Calculated properties

vdW-DF3-opt2 gives hexagonal NbTe2 (P63/mmc) (+1% (0001) biaxial strain) a calculated band gap of 0.0 eV. Measurements on unstrained NbTe2 (C2/m) find a band gap of 0 eV (a metal, no gap).
DFT-r2SCAN predicts that rhombohedral B2AsBi (R3m) has a shear modulus (VRH average) of 87.80 GPa, an aggregate Young's modulus Y (VRH) of 204.9 GPa, a c11 of 224.7 GPa, a c12 of 43.22 GPa and a c13 of 32.85 GPa.
DFT-r2SCAN gives zircon-type YVO4 ((100) biaxial strain, ε∥ = +2%, ε⊥ = 0) a hole conductivity effective mass (directional harmonic mean) of 4.250 m_0 and a mean in-plane normal stress in the tension-positive convention of 6.633 GPa.
HSE06+D3 predicts that CO2 (P42/mnm) (at 1.5 GPa) has a cell length a of 4.133 Å, a cell parameter along the c axis of 4.648 Å, a mass density of 1.841 g cm⁻³, an avg. NN distance rNN of 1.161 Å, a shortest O–neighbor distance in the first coordination shell of 1.161 Å and a longest O bond length in the first coordination shell of 1.161 Å. Experiment gives CO2 (solid, Pa-3) at ambient pressure a density of 1.6 g/cm³.
SCAN+rVV10 gives tetragonal AlPt (P4/mmm) a cell volume per atom of 14 Å^3/atom.
HSE06+D3(BJ) gives monoclinic C28H16S2 (P21/c) (external pressure of 3 GPa) a calculated lowest direct band-gap energy E_dir of 2.670 eV.
rev-vdW-DF2 gives monoclinic HfSe3 (P21/m) (ε = +1.5% along [010], all other strain components zero) (remark: doubtful: the gap is so narrow that the bands may be crossed or inverted) a calculated lowest direct band-gap energy E_dir of 0.536 eV.
r2SCAN+rVV10 gives GaAlAsBi (Pmn21) a mass density of 5.881 g cm⁻³, an avg. NN distance rNN of 2.524 Å, a cell length a of 4.216 Å, a lattice constant b of 7.349 Å, a cell parameter along the c axis of 6.936 Å and an average distance from the As site to its 4 nearest neighbors of 2.504 Å.